{"formula": "Si4C3Ge", "sg": "Pmc21, orthorhombic", "case": "neutral Ge vacancy, supercell size: 32 atoms, reference: pure elements", "xc": "SevenNet-0+D3(BJ) (machine-learned potential)", "formation energy [eV]": 0.92}
{"formula": "NaSrTa2O6", "sg": "Cmmm", "case": "neutral O vacancy (site 2 of 3), 30-atom cell, from the pure elements", "xc": "HSE06", "remark": "doubtful: it includes the strain energy of another functional's geometry", "formation energy [eV]": 6.67}
{"formula": "Rh2ScSi", "sg": "I4/mmm, tetragonal", "case": "(100) surface, film thickness 4.1 Å", "xc": "PBEsol", "surface formation energy [J/m2]": 1.59}
{"formula": "PdNbHf", "case": "(100) slab, ≈8-Å-thick layer with the outermost Pd substituted by Ag, indices in the ordered crystal's lattice basis", "xc": "PBEsol", "work function φ [eV]": 3.72}
{"formula": "CdSiPAs", "sg": "Cc, monoclinic", "xc": "HSE06", "electron band mass [mₑ]": 0.34}
{"formula": "Al4Ir7RuTi4", "sg": "I41/amd, tetragonal", "case": "widely separated impurity pair", "xc": "vdW-DF-cx", "near-Fermi-level density of states (DOS, window half-width ≈ 0.4 eV) [states/eV per atom]": 0.303}
{"formula": "CuO", "sg": "P42/mmc, tetragonal", "case": "P incorporated on the O sublattice, 12.5% P substitution", "xc": "PBEsol+DMFT", "largest long-lived d-shell local moment in the paramagnetic state [Bohr magnetons]": 0.816, "largest instantaneous d-shell moment m_inst [Bohr magnetons]": 0.957}
{"formula": "Al3NiRh2Zr2Hf", "sg": "Cm, monoclinic", "case": "neutral Hf on the Rh site, 27-atom simulation cell", "xc": "N12-SX", "near-Fermi-level density of states (DOS, window half-width ≈ 0.4 eV) [states/eV per atom]": 0.372}
{"formula": "ordered Ba0.5Sr0.5CuSi", "case": "(11-20) slab, approx. thickness 8 Å, Ca instead of the outermost Ba", "xc": "PBEsol", "avg. NN distance rNN [Å]": 2.573, "thickness between the outermost atoms [Å]": 6.131, "shortest interatomic distance between a substituted site and the remainder of the film [Å]": 3.176}
{"formula": "FePtPdNi", "sg": "I-4m2", "case": "(100) surface, 7.6 Å film", "xc": "HSE06", "calculated Eg [eV]": 0.00}
{"formula": "Mo3Ti5C2N2", "sg": "C2, monoclinic", "case": "B incorporated on the C sublattice (next to 3 Mo and 3 Ti), 1 of 6 replaced", "xc": "PET-OMAD-S (machine-learned potential)", "substitutional energy [eV]": 0.79}
{"formula": "IrTa", "sg": "Pmma, orthorhombic", "case": "(100) surface, film thickness 13.7 Å", "xc": "r2SCAN+SOC", "near-Fermi-level density of states (DOS, window half-width ≈ 0.2 eV) [states/eV per atom]": 0.577}